Computed values

crystal  system  method  remark  thermodynamic threshold (T = 0 K) [eV]
gas-phase dissociative electron attachment e⁻ + SiEt2Cl → SiEt2⁻ + Cl  -  r²SCAN-D4//ωB97X-D3(BJ)  not checked against measurements  3.35
the gas-phase dissociative electron attachment e⁻ + CF3CF=CH2 → CH2CFCF2⁻ + F  parent molecule: 2,3,3,3-tetrafluoropropene  B2GP-PLYP-D3(BJ)//ωB97X-D3(BJ)  not checked against measurements  3.79